First-principles data

With r2SCAN (VASP), we obtain for In on Si's site at the stacking fault (4,1) on (0001) in SiC (P63mc) (4H polytype, Zhdanov numbers counted towards the Si face, charge -1) (remark: not checked against measurements; uncertain by about 0.005 eV from the potential step across the fault) a segregation energy (on the site nearest the fault plane, negative if bound, from the bulk's hexagonal site, from the side of the polar fault on which the guest's energy is lower) of 0.027 eV and a segregation energy (on the lowest site near the fault, negative if bound, from the bulk's hexagonal site, from the side of the polar fault on which the guest's energy is lower) of -0.069 eV.